crystal & theory & result \\
\hline
Pbam Ti9Se2(010) on Fm-3m TiN(100) & r2SCAN+rVV10 & work of separation (WoS) 1.97 J m-2; shortest interfacial contact distance 2.10 Å; contact potential difference Φ(Ti$_9$Se$_2$) − Φ(TiN) 1.14 eV \\
Pm-3m LaMg(100) on I-42d MgSiAs2(101) & r2SCAN+rVV10 & shortest interfacial contact distance 2.63 Å; dipole potential step across the interface -1.30 eV \\